Computed values

- Sr₂LaNbO₆ (space group #12): DFT (PBEsol) (remark: doubtful) electron effective mass m* 0.88 mₑ
- SrThBr₆ (space group #148): SG4 minimum optical phonon frequency ω_min at the Γ point (imaginary modes negative) 32.35 cm⁻¹
- Cd₃STe₂ (space group #44): r2SCAN meta-GGA volume 31.6 Å3/atom
- MgGeP2 (space group I-42d): DFT-LDA volume 21.5 Å3/atom
- AgSbSn (space group #107): r2SCAN meta-GGA formation energy from the elements 0.22 eV/atom
- Cs2RbWF6 (space group Fm-3m): r2SCAN meta-GGA volume 20.7 Å3/atom
- VCoSi (space group F-43m), +1.6% biaxial strain in the (001) plane: DD-RSH-CAM calculated bandgap energy 1.20 eV
- TiWPt₆ (space group #187): r2SCAN meta-GGA electron-phonon resistivity at 300 K 35.3 μΩ-cm